Formula, System, Theory, Surface energy per unit area [J/m²]
B1 calcium selenide (1 1 0) surface, t_film = 8.3 Å, PBEsol, 0.85